Computed values

Crystal; System; Functional; Remark; Vertical EA [eV]
gaseous Fe(CO)4; name: tetracarbonyliron; r2SCAN-D4//ωB97X-D3(BJ); "not checked against measurements; the double hybrid and the other functionals disagree; a ground state's spin is unsure"; 1.79